Calculated properties

a-InGaZnO (In:Ga:Zn = 3:2:1), Ga atom (bonded to 5 O; 3.98 Å from the defect) at an O vacancy holding one H (charge +1; as H on metal; the missing O was bonded to 2 In, 1 Ga and 1 Zn; nearest metals Ga at 1.8 Å, Zn at 2.1 Å, In at 2.2 Å, In at 2.5 Å and In at 3.4 Å) by HSE06 on r²SCAN geometries (remark: such values missed their lab check; a learned potential made the glass) -> quadrupole interaction constant C_Q of the ⁷¹Ga nucleus -14.1 MHz
CoSi₂ (Fm3̄m), O interstitial migration, P_O₂ = 1 bar, hypothetical dilute solution with compound formation suppressed by r²SCAN+rVV10 + harmonic transition-state theory on rescaled r²SCAN geometries and vibrations (remark: not checked against measurements; one saddle of the network is mostly a move of host atoms, with an assumed prefactor; one hop wasn't confirmed by a DFT saddle, so a barrier may be higher; beyond the dilute limit, so only a formal value) -> log10 P (permeability in atoms/m/s, T = 100 °C) 17.2, log10 P (permeability in atoms/m/s, T = 400 °C) 17.7, log10 P (permeability in atoms/m/s, T = 800 °C) 18.1
α-cristobalite SiO2(101) with 4.9 single silanols per nm², C atom (in C4H10AlO3; bonded to 3 H and C) of the adsorbed product of the step O-AlEt2* + O3 → O-AlEt(CH2CH2-OOOH)* (earlier: AlEt3 monomer binds at O-H and loses Et as C2H6), coverage 0.61 per nm² by PBEsol ΔSCF on r²SCAN+rVV10 geometries (remark: not checked against measurements; the product may have lower forms) -> C 1s core-level shift with respect to C bound to 3 H and one C in gas-phase triethylaluminum -0.30 eV
ZB GaAs, As-Cu pair (As_Ga–Cu_Ga), charge 0, atom: Cu with 4 As at 2.32 to 2.36 Å, part of the defect by HSE06 ΔSCF on r²SCAN geometries (remark: such values missed their lab check, which had only other elements; one k-point can split like atoms by about 0.3 eV) -> Cu 2p binding energy minus that of copper substituting for gallium in charge state -2 0.69 eV
dimerized Si(100)-(2×1) with one terminal Si-F bond per dimer atom, etch step Cl2(g) → Cl (on a further Si and a further Si) + Cl (on the site's own Si), with the surface's Si-Si parted (the first reaction of Cl2 near the Si-Si back bond of (*Si)2SiF2; once the site has reacted with 1 F2), cell area 1.18 nm² by RPBE//r²SCAN+rVV10 (remark: r2SCAN+rVV10 missed its lab check on barriers; a lower path may exist; another bond may react more easily) -> reaction barrier measured from the adsorbed initial state 0.71 eV, relative TS energy (separated reactants = 0) 0.92 eV, reverse activation energy 1.18 eV, overall activation energy (maximum energy increase from any state to any subsequent state) 0.92 eV
a-InGaZnO (In:Ga:Zn = 3:1:2), O atom (of a hydroxyl; neighbours Ga at 1.89 Å (which has 5 O), In at 2.27 Å (5 O); H at 0.973 Å; 0.97 Å from the defect) at interstitial H (charge -1; as a hydroxyl; nearest metals Ga at 2.4 Å, Ga at 2.5 Å, In at 2.6 Å, In at 2.7 Å and Zn at 3.2 Å) by LAK ΔSCF on r²SCAN geometries (remark: a learned potential made the glass; it may ionize in a larger cell; metals trap two of the electrons, and in HSE06 such forms are almost never as stable as charge +1; without the cell's charged background, about 0.2 eV higher per unit of positive charge) -> O 1s core-level shift (CLS) from the mean O binding energy in the pristine film 1.62 eV
the first transition state in the aqueous oxidation of the Ge-Si bond of GeH(SiH3)(OH)-SiH3 (a cluster model of SiGe) by H2O2 with NH3, 3 further explicit waters, etchant at 1 mol/L, its parts already together, multistep oxidation; at this point: Si-O forms and H transfer by ωB97M-V/SMD//B3LYP-D4 -> bond order (Wiberg) of the Ge–Si linkage to the departing fragment 0.96, IAO atomic charge at the Ge centre 0.46 e, IAO partial charge of the leaving silicon atom 0.46 e
Ga+Gd co-substituted rocksalt AlN (cation-site fractions: 8.33% Ga, 8.33% Gd), σ = 0, single SQS configuration, Al₄₀Ga₄Gd₄N₄₈ by r²SCAN+rVV10 (remark: not checked against measurements) -> a-axis lattice parameter 4.163 angstrom
a-InGaZnO (In:Ga:Zn = 1:4:1), Zn atom (bonded to 3 O and 1 H; to 4 O without the defect; 1.84 Å from the defect) at an O vacancy holding one H (charge +1; as H on metal; the missing O was bonded to 1 In, 1 Ga and 1 Zn; nearest metals Ga at 2.1 Å, Zn at 2.1 Å, In at 2.7 Å, Ga at 2.7 Å and Zn at 3.1 Å) by LAK on r²SCAN geometries (remark: such values missed their lab check; a learned potential made the glass) -> C_Q(⁶⁷Zn) 27.5 MHz
4H-SiC(000-1), with one H on each top C atom, etch step F2(g) → F (on a further H) + F (on the site's neighbour Si), with the surface's C-Si and C-H parted, which frees HF (the first reaction of F2 near the C-Si back bond of (*Si)3CH), 0.98 nm² cell by HSE06-D3(BJ)//r²SCAN+rVV10 (remark: not checked against measurements; on the hexagonally stacked one of this polytype's two terraces; the path was followed in a higher electronic state) -> product energy minus the sum of the isolated reactant energies -2.85 eV
additional F atom in a-Ta₄N, neglecting quantum-mechanical tunneling, mean for the set of cells by r²SCAN + harmonic transition-state theory (remark: not checked against measurements; a most stable site has a host atom moved to another place, and a lower one may have been missed; for H in metallic glasses such barriers are mostly above the measured ones; a learned potential made the glass; may be off by several orders of magnitude) -> log10 of the diffusion coefficient in m²/s at 25 °C -43.5, log10 of the diffusion coefficient in m²/s at 100 °C -36.1, log10 of the diffusion coefficient in m²/s at 400 °C -23.1
alpha-Ga₂O₃ (R3̄c), Cu at an interstitial site, net charge +1 e by DFT-r2SCAN -> Cu-O bond length (6 nearest O atoms) 2.13 angstrom, Cu-Ga bond length (2 nearest Ga atoms) 2.24 angstrom
pristine (100) facet of MgO, one impact of a neutral 15 eV Ar atom, incident along the normal, on a line that passes 1.09 Å from O at the top and 1.11 Å from Mg at the top, slab at 0 K by r²SCAN molecular dynamics (remark: not checked against measurements; one trajectory, not a mean) -> polar emission angle of reflected argon, measured from the target normal 9 degrees, angle through which the reflected Ar projectile is deflected from its original direction 171 degrees
single zirconium adatom at the B-type step edge, with its triangular microfacet, on copper (111) by r²SCAN+rVV10 (remark: this method missed its lab check on metal adatoms; the adatom is metastable, as it's lower once it enters or rearranges the surface) -> step-foot adsorption energy, E_ads = E(slab+atom) − E(slab) − E(atom) -5.322 eV
amorphous In-Zn-O with In:Zn = 1:5, O atom (neighbours Zn at 1.89 Å (which has 4 O), Zn at 1.95 Å (4 O), Zn at 1.97 Å (4 O), Zn at 2.07 Å (4 O); 3.86 Å from the defect) at an O vacancy (charge 0; the missing O was bonded to 2 In and 2 Zn; nearest metals In at 1.5 Å, Zn at 2.0 Å, In at 2.5 Å, Zn at 2.5 Å and Zn at 3.3 Å) by r²SCAN ΔSCF (remark: not checked against measurements; a learned potential made the glass; includes a lasting rearrangement of the glass) -> O 1s core-level shift (CLS) from the mean O binding energy in the pristine film -0.04 eV
alpha-Al₂O₃ (R3̄c), N-Si pair (N_O–Si_Al), charge -1, spin 1/2, about C1 symmetry, nucleus: O with 1 Si at 1.76 Å and 3 Al at 1.88 to 2.07 Å, 1.76 Å from the atom with the most spin, mean of 2 alike by DFT-HSE06 (remark: this charge is never the stable one) -> smallest-magnitude principal value of the ¹⁷O hyperfine tensor -93.5 MHz, principal component of A(¹⁷O) with the second-largest magnitude -94.2 MHz, ¹⁷O HFC principal value Aii (greatest in magnitude) -117 MHz, core contribution to the ¹⁷O Fermi contact term 4.37 MHz
GaAl₇N₈ (Cm), substitutional Gd on the Al site, ordered alloy, Wyckoff position 2a, coordinated by 4 N at an average distance of 1.90 Å by DFT-HSE06 -> shortest Gd–N separation, defect charge +1 2.18 angstrom, off-center distance of the Gd dopant, charge state +1 0.17 angstrom, shortest Gd–N separation, defect charge 0 2.18 angstrom, off-center distance of the Gd dopant, charge state 0 0.05 angstrom
clean m-HfO₂(001), F atom (bonded to Mo; F-Mo 1.81 Å; one of 2 alike) of intact adsorbed MoF6, coverage 0.95 × 10¹⁴ cm⁻² by r²SCAN ΔSCF on r²SCAN+rVV10 geometries (remark: its lab check passed, but had no case like this; the surface is metastable, as it has a lower form; partly dissociated, with a bond stretched by over 18%; at best metastable, as a reacted form is lower; a bond of the surface opens; less sure, as electrons probably drifted into a level that the hole pulls down) -> binding energy Eb of the fluorine 1s level with respect to the vacuum level of the surface without adsorbates (calibrated to one measured line) 691.28 eV
a shorted capacitor of polar (Pca21) Hf0.5Zr0.5O2 (001) between Ti-ended TiN(111) electrodes, 8 cation planes thick, ordered alloy, rock-salt TiN strained to fit the film, abrupt single-domain model, polarization counted from cubic fluorite, with 1/2 O added and 1/2 H added for each outermost cation at its top interface, polarized away from the top interface by HSE06 band edges on the r²SCAN+rVV10 line-up (remark: this method missed its lab check; the film became distorted at an interface) -> φBn at the interface where P points from the electrode into the film 1.20 eV, Schottky barrier for electrons ΦBn (P toward the contact) 0.78 eV, hole Schottky barrier height with polarization pointing away from the interface 4.54 eV, EF − EV at the interface that the polarisation points towards 4.96 eV
interstitial Ni atom in sp²-bonded a-BN, charge state +2, EF at midgap, averaged over the lowest-energy site of each cell by DFT-r2SCAN (remark: not checked against measurements; the glass is a bond-switching model; the glass settled further in some cells) -> heat of solution relative to bulk Ni 2.53 eV, formation energy with μ_Ni set to the energy of an isolated Ni atom -2.06 eV
zinc-blende ZnS, substitutional Sc on the Zn site, lowest formation energy configuration for each q by DFT-HSE06 (remark: not checked against measurements) -> formation energy change ΔE_form of the defect in charge state 0 for a -1.5% hydrostatic change in cell volume 85 meV, formation energy change ΔE_form of the defect in charge state 0 for a +1.5% hydrostatic change in cell volume -82 meV, change in defect formation energy at -2% biaxial strain in the (001) plane, most favorable orientation, charge state 0 48 meV, change in defect formation energy at +2% biaxial strain in the (001) plane, most favorable orientation, charge state 0 -126 meV, strain-induced shift in formation energy for the lowest-energy defect orientation, uniaxial stress along [110], -1% strain, q = 0 13 meV, strain-induced shift in formation energy for the lowest-energy defect orientation, uniaxial stress along [110], +1% strain, q = 0 -30 meV
hydrogen loss from adsorbed HCOOH (HCOOH* → COOH* + H*) on the Ru(0001) slab carrying 1.9 preadsorbed C5H4Me groups per nm², supercell area of 1.59 nm² by r²SCAN+rVV10//rev-vdW-DF2 (remark: the same calculation in rev-vdW-DF2 missed its lab check on clean surfaces' barriers; any barrier to entering the layer is left out) -> transition-state energy referenced to the vapor-phase reactant -0.92 eV
amorphous Ga-Zn-O with Ga:Zn = 1:5, O atom (bonded to 1 Ga and 3 Zn; 3.66 Å from the defect) at interstitial H (charge +1; as a hydroxyl; nearest metals Zn at 2.3 Å, Zn at 2.4 Å, Zn at 2.4 Å, Ga at 2.6 Å and Zn at 3.1 Å) by LAK on r²SCAN geometries (remark: such values missed their lab check; a learned potential made the glass; includes a lasting rearrangement of the glass) -> ¹⁷O quadrupolar coupling constant C_Q 1.99 MHz
interstitial Zn in amorphous HfO₂, charge state +2, EF at midgap, averaged over the lowest-energy site of each cell by PBEsol on r²SCAN geometries (remark: not checked against measurements; a learned potential made the glass; the glass settled further in some cells) -> heat of solution relative to bulk Zn -0.20 eV, formation energy with μ_Zn set to the energy of an isolated Zn atom -1.78 eV